Calculated properties

## zinc blende CdTe [F4̄3m, cubic], ruthenium interstitial, with the pure elements as reservoirs
r2SCAN+rVV10 with HSE06 band edges results
remark: a lower state may be missing; not checked against measurements
defect formation enthalpy with the Fermi energy at midgap: 3.15 eV
stable charge state q at midgap E_F: 1 e

## MgZnO2 [Pmc21], Al on Zn's site, an ordered alloy, with the pure elements as reservoirs
r2SCAN with HSE06 band edges results
remark: not checked against measurements
defect formation enthalpy with the Fermi energy at midgap: -4.49 eV
stable charge state q at midgap E_F: 1 e